CoCrP2 [P21/m, No. 11], (001) face, t_film = 5.8 Å; HSE (remark: doubtful); E_vac − E_F 5.41 eV
ZrTa5Mo6 [Immm, No. 71], (001) face, t_film = 13.6 Å; BLYP; E_vac − E_F 3.85 eV
TiVGe [Pnma, No. 62], (100) face, t_film = 13.2 Å; GGA-PBEsol (remark: doubtful: the cells may be in different spin or electronic states, so their differences needn't come from the stated change); E_vac − E_F 3.35 eV
MgPd2Cu [Fm-3m, No. 225], (110) face, t_film = 8.6 Å; r2SCAN+SOC (remark: doubtful); E_vac − E_F 4.36 eV
RuIr [P-6m2, No. 187], (11-20) face, t_film = 4.1 Å; rev-vdW-DF2; E_vac − E_F 4.97 eV
Y3CBi [P63/mmc, No. 194], (10-10) face, t_film = 5.8 Å; MVS; E_vac − E_F 3.54 eV
Zr2PtSi2Ge, (100) film, about 8 Å thick (on the ordered crystal's own axes), with Ti for the outermost Ge; r²SCAN (remark: doubtful); E_vac − E_F 3.94 eV
Mn3B2 [P4/mbm, No. 127], (101) face, t_film = 6.4 Å; r²SCAN (remark: doubtful); E_vac − E_F 4.26 eV
CaNiO3 [R-3c, No. 167], (11-20) face, t_film = 5.3 Å; GGA-PBEsol; E_vac − E_F 5.64 eV
HfZrBi [I4mm, No. 107], (110) face, t_film = 5.3 Å; HISS; E_vac − E_F 3.98 eV
Mg8Ag6Sn [R-3, No. 148], (11-20) face, t_film = 8.0 Å; optPBE-vdW; E_vac − E_F 4.04 eV
Zr2V3Ru [P63/mmc, No. 194], (10-10) face, t_film = 4.5 Å; r²SCAN; E_vac − E_F 3.43 eV
ScAuZnIn [F-43m, No. 216], (110) face, t_film = 9.4 Å; GGA-PBEsol; E_vac − E_F 4.31 eV
CaRhBi [Pnma], (010) surface, 7.0 Å film; r2SCAN+SOC; E_vac − E_F 3.60 eV
Rh3Pt [P4/mmm, No. 123], (110) face, t_film = 7.6 Å; TASK; E_vac − E_F 4.88 eV
La2Cu2Ga [P4/mbm, No. 127], (101) face, t_film = 7.0 Å; WC; E_vac − E_F 2.36 eV